With r2SCAN+U, we obtain for rhombohedral BiNiO<sub>3</sub> (#146) an average Bader charge of Bi of 1.98 e, an average Bader charge of Ni of 1.44 e and an average Bader charge of O of -1.14 e.
Calculations on tetragonal YPt<sub>3</sub>Si (#107) with r²SCAN yield an average Bader charge of Y of 1.89 e, an average Bader charge of Pt of -1.18 e and an average Bader charge of Si of 1.64 e.